Computed values

## ordered MgTe0.25S0.75 [No. 221]
DFT-PBEsol results
formation energy per atom: -1.20 eV/atom

## FePdSi2 [No. 4]
optB86b-vdW results
remark: doubtful: it includes the strain energy of another functional's geometry
formation energy per atom: -0.42 eV/atom

## ordered Sn0.5Ge0.5S0.5Se1.5 [No. 8]
PBE+D3(BJ) results
formation energy per atom: -0.29 eV/atom

## Li2BaGa2 [I4/mmm]
DFT-PBEsol results
formation energy per atom: -0.29 eV/atom